DFT results

We ran r2SCAN+rVV10 on polar orthorhombic (Pca21) HfO2 with Lu on 6.25% of the cation sites and compensating vacancies on 1.56% of the O sites ((111) film at 0% biaxial strain, one quasi-random Hf30Lu2O63 cell) and found that its CN_eff(Lu) is 6.3, its mean interatomic distance from Lu to its bonded neighbors is 2.215 Å, its CN_eff(Hf) is 6.7, its mean interatomic distance from Hf to its bonded neighbors is 2.129 Å, its CN_eff(O) is 3.4 and its mean interatomic distance from O to its bonded neighbors is 2.132 Å.